First-principles data

* ZrO2(-111) (monoclinic, fluorinated surface, 18.0 F/nm²), ligand transfer F* + BCl3 → Cl* + BFCl2, which hands Cl to a top Zr atom (originally bonded to 5 F and 3 O; already with 2 Cl in place of as many F), 1.33 nm^2 surface supercell: ωB97M-V//r2SCAN+rVV10 (remark: not checked against measurements; a surface atom is also pulled from its site; the starting surface has a lower form; the surface is metastable, as it has a lower form) energy of the separated products relative to the separated reactants 0.21 eV, E(adsorbed products) − E(separated reactants) -0.28 eV, desorption energy of the volatile product 0.48 eV
* clean TiN(100) surface, reaction BuNH2 → C4H10N* + H* (by C-H scission, with the H going to the surface's N; BuNH2 = butylamine), simulation cell cross-section 1.16 nm²: rev-vdW-DF2//r2SCAN+rVV10 (remark: r2SCAN+rVV10 missed its lab check on barriers) activation barrier relative to the adsorbed state 1.36 eV, apparent activation energy relative to the separated reactants 0.17 eV